DFT results

crystal & symmetry & method & atomic volume [A^3/atom] \\
\hline
orthorhombic molybdenum borocarbide & Cmcm & r²SCAN & 10.3 \\